Simulation summary

According to PBE0, rock-salt manganese monoxide (space group Fm-3m) has a theoretical band gap of 3.65 eV. Experiment gives it a band gap of 3.6 eV (manganosite).

According to r2SCAN+rVV10, monoclinic CdS2O7 (cadmium disulfate) (space group C2/c) has a net spin moment of 0.00 μB/atom.

At the r2SCAN level, B2 cesium bromide shows a net spin moment of 0.00 μB/atom.

At the r2SCAN+U level, Co3V2O8 (space group R-3m) shows a density of 4.71 g/cm³ and an energy above the lowest-energy combination of other phases of 19 meV per atom. As measured, Co3V2O8 (orthorhombic, Cmce) has a density of 4.7 g/cm³.

According to r2SCAN+rVV10, trigonal CsRbBe2V2O8 (space group P-3m1) has a bulk modulus of 52 GPa.

According to r2SCAN, tetragonal Li10Co2O7 (space group I-4m2) has a volume per atom of 8.7 A^3/atom.

According to HSE06, Hg7Mn3F20 (space group R-3m) has a HSE06 band gap of 0.52 eV.

At the r2SCAN level, Zr2TlC (space group P63/mmc) shows a bulk modulus of 126 GPa.

At the a study of an altermagnet's splitting in HSE06 (with r2SCAN's k-mesh correction) level, tetragonal NbReO4 (space group I41md) (remark: from a coarse k-mesh) shows an average altermagnetic spin splitting (HSE06) of 0.244 eV.

At the r2SCAN level, tetragonal WPt3 (space group I4/mmm) shows a net spin moment of 0.00 μB/atom.

According to HSE06, cubic Cs2TlBiCl6 (space group Fm-3m) has a theoretical band gap of 2.68 eV.

At the r2SCAN+rVV10 level, triclinic Cs2K4TlP3 (space group P1) shows a density of 3.41 g/cm³, an energy above the lowest-energy combination of other phases of 44 meV per atom and a cohesive energy E_c of 2.21 eV atom⁻¹.